Li3CoSn2O8 (P-1) was studied in hybrid DFT (HSE06), where its calculated least direct gap equals 1.56 eV. the (100) ordered Sn$_{0.25}$Ge$_{0.5}$Si$_{0.25}$ surface (I$\bar{4}$2d, No. 122) was studied in DFT (r2SCAN), where its surface energy equals 1.00 J/m2. Cd$_{3}$Cs$_{2}$S$_{4}$ (Ibam, No. 72) was studied in DFT (r2SCAN), where its electronic permittivity by r2SCAN equals 4.46. Within r2SCAN+rVV10, H$_{2}$O$_{4}$RhTl (C2/c, No. 15) is found to have a shear modulus of 36 GPa and a Young's modulus of 98 GPa. Within r2SCAN+rVV10, Ca9Zn(AsO4)6(O2) (P1) is found to have a bulk modulus of 71 GPa. La5Ni3Ga2Si3BrF (R3m) was studied in DFT (r2SCAN), where its volume equals 22.2 Å³/atom. Within r2SCAN+U+rVV10, MnCrZrO7 (P-3) is found to have a volume of 12.3 Å³/atom. Al$_{2}$B$_{2}$Fe$_{2}$Pd (Cmmm, No. 65) was studied in DFT (r2SCAN), where its volume equals 10.6 Å³/atom. Within r2SCAN+rVV10, RbLa4InTe4 (C2/m) is found to have a formation energy of -1.54 eV/atom. Within DFT (r2SCAN), LaScTh$_{2}$ (P4/mmm, No. 123) is found to have a volume of 31.5 Å³/atom. Within DFT (r2SCAN), the (11$\bar{2}$2) F$_{6}$SrZn$_{2}$ surface (P$\bar{3}$1m, No. 162) is found to have a surface energy of 0.58 J/m2. Within hybrid DFT (HSE06), AlCaO$_{6}$SrTa (I$\bar{4}$, No. 82) is found to have a calculated band gap of 5.47 eV.